Calculated properties

* Cd2Mg2S3Te (R3m): GW (G0W0@r²SCAN) computed band gap 1.45 eV
* Pb6HfO8 (Fm-3m): evGW0@r²SCAN computed band gap 0.20 eV